| Formula | Method | Shortest distance across [Å] | Interface dipole [eV] |
|---|---|---|---|
| Fm-3m Ag(111)/Pnma SrH$_2$(001) | r²SCAN+rVV10 | 1.95 | 2.52 |
| Fm-3m Au(111)/R-3 MnTiO$_3$(0001) | r²SCAN+rVV10 | 2.77 | 1.00 |
| Fm-3m ThN(100)/F-43m ZnS(110) | r²SCAN+rVV10 | 2.14 | -2.09 |
| Fd-3m YIr$_2$(111)/C2/m CuNbO$_3$(021) | r²SCAN+rVV10 | 2.17 | -2.46 |
| Pnma NiSi(001)/Pnma SrIn$_2$O$_4$(001) | r²SCAN+rVV10 | 1.65 | 1.10 |
| Pm-3m BaNbO$_3$(110)/F-43m CdS(110) | r²SCAN+rVV10 | 2.59 | -1.19 |
| Pnma NiGe(101)/P4$_2$/nmc Zn$_3$P$_2$(101) | r²SCAN+rVV10 | 2.33 | 0.540 |
| Im-3m Nb(111)/P-3c1 Mg$_4$Ta$_2$O$_9$(0001) | r²SCAN+rVV10 | 2.16 | 1.78 |
| Pm-3m LaZn(110)/P2$_1$ HfZrO$_4$(10-2) [ferroelectric hafnia (210)] | r²SCAN+rVV10 | 2.42 | 0.0570 |
| I41/amd MoB(001) on F-43m GaSb(110), fit 2 | r²SCAN+rVV10 | 2.17 | 0.527 |
| P63/mmc V2AlC(0001) on I-42d MgGeAs2(001) | r²SCAN+rVV10 | 2.39 | -0.151 |
| P4/mmm MnIr(110)/F-43m BeTe(110) | r²SCAN+rVV10 | 2.23 | 0.393 |
| Fm-3m ErSb(100)/I-42m Zr$_3$GeO$_8$(001) | r²SCAN+rVV10 | 2.03 | -0.177 |
| P6/mmm YSi$_2$(10-10)/F-43m Li$_2$AgSb(110) | r²SCAN+rVV10 | 2.52 | 0.575 |
| Fm-3m Al(110) on Cmcm InPO4(112) | r²SCAN+rVV10 | 1.78 | -1.12 |
| Fd-3m HfW$_2$(110)/Pnma LaGaO$_3$(001) | r²SCAN+rVV10 | 2.06 | 0.306 |